r2SCAN predicts that Hf6MoZn5 [Cmmm] has an unscreened Drude plasma frequency ħω_p of 2.61 eV, a lowest unscreened intraband plasma energy over electric-field directions of 2.03 eV, an energy of the lowest-lying plasmon of 16.64 eV, a solar absorptivity of the opaque material of 46 %, a daylight transmission at 10 nm thickness of 18 % and a width of the hyperbolic region of 0.00 eV.

r2SCAN predicts that VCo2Cu [Fm-3m] has a magnetization M of 0.00 μ_B/atom.

r2SCAN predicts that ordered V2Sn0.5Ge0.5N [#187] has a formation energy per atom of -0.74 eV per atom.

r2SCAN predicts that LiEu2Fe2N3 [C2/c] has a lithium electric field gradient (Vzz) of -0.39 ×10²¹ V/m², an EFG asymmetry parameter η at the Li site of 0.12, a size of the Li NMR quadrupolar coupling CQ of 0.373 MHz, a highest ν_NQR(Li) of 0.187 MHz, a europium electric field gradient (Vzz) of -12.7 ×10²¹ V/m² and an EFG asymmetry parameter η at the Eu site of 0.67.

r2SCAN predicts that SrAgScSe3 [#12] has a ⟨V_Bader⟩(Ag) of 21.2 Å3, a ⟨V_Bader⟩(Sr) of 19.3 Å3, a ⟨V_Bader⟩(Sc) of 11.2 Å3 and a ⟨V_Bader⟩(Se) of 32.0 Å3.

r²SCAN+rVV10 gives Hg2H2F7 [P-1] a cell volume per atom of 11.5 A^3/atom.

r2SCAN predicts that PdSc2NpO8 [#65] has an energy above the convex hull of 62 meV/atom, an energy of cohesion of 5.96 eV per atom, a crystallographic density Dx of 6.34 g cm⁻³ and a formation energy with SOC of -2.717 eV per atom.

r2SCAN gives ordered Zr0.75Ti0.25N [#166] an electronic DOS at the Fermi energy of 0.34 per eV per atom.

r2SCAN gives Ba2PdZnAl6 [R-3m] a mean atoms-in-molecules (AIM) charge on Ba of 1.18 e, a mean atoms-in-molecules (AIM) charge on Pd of -3.59 e, a mean atoms-in-molecules (AIM) charge on Zn of -0.89 e and a mean atoms-in-molecules (AIM) charge on Al of 0.36 e.

r2SCAN predicts that MoCrMn [Imma] has a formation energy per atom of 0.23 eV per atom.

r2SCAN gives Ca3GaN3 [#176] a size of the Ga NMR quadrupolar coupling CQ of 83.1 MHz, a highest ν_NQR(Ga) of 41.6 MHz, a nitrogen electric field gradient (Vzz) of 3.84 ×10²¹ V/m², an EFG asymmetry parameter η at the N site of 0.58, a size of the N NMR quadrupolar coupling CQ of 1.90 MHz and a highest ν_NQR(N) of 1.70 MHz.

r²SCAN + SOC predicts that BaNpO4(OH)·H2O [#2] has a spin-splitting energy ΔE (VB) of 0.00 meV, a coefficient α of the SOC-induced valence-band spin splitting of 0.00 eV Å, a conduction-electron spin splitting of 0.00 meV and a spin-splitting coefficient α for conduction electrons of 0.00 eV Å.

HSE06 gives BiMn2Cl8 [P-1] a calculated smallest valence-to-conduction band separation at the same k-point of 0.44 eV and a calculated electronic band gap Eg with SOC included of 0.43 eV.

r2SCAN gives Mg3Rh2Au [#123] an optical absorption per unit volume of a small spherical particle in water between 400 and 700 nm of 21 μm²/μm³ and an optical absorption per unit volume of a small spherical particle in water between 700 and 1350 nm of 4.2 μm²/μm³.

r²SCAN + SOC predicts that WSI [F-43m] has a depth of the split-off band below the valence-band maximum of 0.27 eV, a spin-splitting energy ΔE (VB) of 0.00 meV, a conduction-electron spin splitting of 0.00 meV and a spin-splitting coefficient α for conduction electrons of 0.07 eV Å.

r2SCAN predicts that Sr2MgNbO6 [#225] has a nearest-neighbour bond length d(Nb–O) of 1.97 angstrom, a nearest-neighbour bond length d(Mg–O) of 2.03 angstrom and a nearest-neighbour bond length d(Sr–O) of 2.83 angstrom.